Calculated properties

With WC, we obtain for PbSrTi2O6 in P4/mmm (at 20 GPa) (remark: doubtful) an electron band mass of 0.57 m_0.
With PBE, we obtain for WCrO6 in P21 (remark: doubtful) an electron band mass of 1.14 m_0.
With r2SCAN, we obtain for Sc2O3 (scandium oxide) in R-3c (at 2 GPa) an electron band mass of 1.67 m_0.
Calculations on AlH3 (aluminum hydride) in R-3c (+2% uniaxial strain along [0001], other dimensions held) with LDA yield an electron band mass of 0.30 m_0.
Calculations on MgCl2 (magnesium chloride) in Ibam with PBE+D3(BJ) yield an electron band mass of 0.41 m_0.
With r2SCAN+rVV10, we obtain for BeBrCl in Pbam an electron band mass of 0.56 m_0.
With TASK, we obtain for PbSnBr4 in P4/nmm an electron band mass of 0.40 m_0.
With r2SCAN, we obtain for Zn7S6Se in Imm2 an electron band mass of 0.18 m_0.